We ran r²SCAN+rVV10 on SnAsSe4 (C2/m, #12) and found that its colour CIELAB (L*) is 64, its colour CIELAB (a*) is -1, its colour CIELAB (b*) is -5 and its colour CIELAB (C*) is 6. We ran DFT-r2SCAN on YIr6Si4 (P-6m2, #187) and found that its colour CIELAB (L*) is 75, its colour CIELAB (a*) is 0.00, its colour CIELAB (b*) is 4 and its colour CIELAB (C*) is 4. When PrRhGe (Pnma, #62) is calculated with DFT-r2SCAN, the colour CIELAB (L*) is 74, the colour CIELAB (a*) is -6, the colour CIELAB (b*) is 3 and the colour CIELAB (C*) is 6. When LaNiPdAl (P-3m1, #164) is calculated with DFT-r2SCAN, the colour CIELAB (L*) is 77, the colour CIELAB (a*) is -1, the colour CIELAB (b*) is 7 and the colour CIELAB (C*) is 7. We ran DFT-r2SCAN on WFe4Ir (F-43m) and found that its colour CIELAB (L*) is 84, its colour CIELAB (a*) is -3, its colour CIELAB (b*) is 5 and its colour CIELAB (C*) is 6. We ran DFT-r2SCAN on TbPtSn (P-62m, #189) and found that its colour CIELAB (L*) is 76, its colour CIELAB (a*) is 0.00, its colour CIELAB (b*) is 7 and its colour CIELAB (C*) is 7. When Ho5Rh3 (P6_3/mcm, #193) is calculated with DFT-r2SCAN, the colour CIELAB (L*) is 78, the colour CIELAB (a*) is 2, the colour CIELAB (b*) is 2 and the colour CIELAB (C*) is 3. We ran DFT-r2SCAN on La2Au4Al3Sn (P-4m2, #115) and found that its colour CIELAB (L*) is 80, its colour CIELAB (a*) is -5, its colour CIELAB (b*) is 9 and its colour CIELAB (C*) is 10. When V3C (Pnma, #62) is calculated with DFT-r2SCAN, the colour CIELAB (L*) is 80, the colour CIELAB (a*) is 1, the colour CIELAB (b*) is 0.00 and the colour CIELAB (C*) is 1. When MnFeSb (F-43m) is calculated with DFT-r2SCAN, the colour CIELAB (L*) is 70, the colour CIELAB (a*) is 1, the colour CIELAB (b*) is 0.00 and the colour CIELAB (C*) is 1. When LaAgIn (Imm2, #44) is calculated with DFT-r2SCAN, the colour CIELAB (L*) is 80, the colour CIELAB (a*) is -4, the colour CIELAB (b*) is 10 and the colour CIELAB (C*) is 10. When Sc5Pd4Ge6 (Immm, #71) is calculated with DFT-r2SCAN, the colour CIELAB (L*) is 76, the colour CIELAB (a*) is 0.00, the colour CIELAB (b*) is 2 and the colour CIELAB (C*) is 3. We ran DFT-r2SCAN on CrMn2Co (Fm-3m, #225) and found that its colour CIELAB (L*) is 79, its colour CIELAB (a*) is 0.00, its colour CIELAB (b*) is -1 and its colour CIELAB (C*) is 1. We ran DFT-r2SCAN on TaNiB3 (Cmcm, #63) and found that its colour CIELAB (L*) is 78, its colour CIELAB (a*) is -2, its colour CIELAB (b*) is 3 and its colour CIELAB (C*) is 4. When Cu2ZnAsS4 (I-42m) is calculated with DFT-r2SCAN, the colour CIELAB (L*) is 61, the colour CIELAB (a*) is 2, the colour CIELAB (b*) is 0.00 and the colour CIELAB (C*) is 2. We ran DFT-r2SCAN on TaNb3N (P2/m, #10) and found that its colour CIELAB (L*) is 80, its colour CIELAB (a*) is 0.00, its colour CIELAB (b*) is 3 and its colour CIELAB (C*) is 3. When Pt3Ga2Ge (P2_1/m, #11) is calculated with DFT-r2SCAN, the colour CIELAB (L*) is 78, the colour CIELAB (a*) is 2, the colour CIELAB (b*) is 3 and the colour CIELAB (C*) is 3. When TaMo (Cmmm) is calculated with DFT-r2SCAN, the colour CIELAB (L*) is 81, the colour CIELAB (a*) is -1, the colour CIELAB (b*) is -1 and the colour CIELAB (C*) is 1. When Y6Ir2Sn (Immm, #71) is calculated with DFT-r2SCAN, the colour CIELAB (L*) is 77, the colour CIELAB (a*) is -1, the colour CIELAB (b*) is 4 and the colour CIELAB (C*) is 4. We ran DFT-r2SCAN on Zr6PdAs2 (P-62m) and found that its colour CIELAB (L*) is 79, its colour CIELAB (a*) is -1, its colour CIELAB (b*) is 5 and its colour CIELAB (C*) is 5. When Zr3Co2Ir (Cmmm) is calculated with DFT-r2SCAN, the colour CIELAB (L*) is 74, the colour CIELAB (a*) is 0.00, the colour CIELAB (b*) is -1 and the colour CIELAB (C*) is 1. We ran DFT-r2SCAN on Sc3Zr2Ag (P4/mmm, #123) and found that its colour CIELAB (L*) is 79, its colour CIELAB (a*) is -1, its colour CIELAB (b*) is 1 and its colour CIELAB (C*) is 1. We ran DFT-r2SCAN on Pd3AuSb (C2/c, #15) and found that its colour CIELAB (L*) is 79, its colour CIELAB (a*) is 2, its colour CIELAB (b*) is 7 and its colour CIELAB (C*) is 7. We ran DFT-r2SCAN on CsCo2As2 (I4/mmm, #139) and found that its colour CIELAB (L*) is 69, its colour CIELAB (a*) is 8, its colour CIELAB (b*) is 3 and its colour CIELAB (C*) is 9.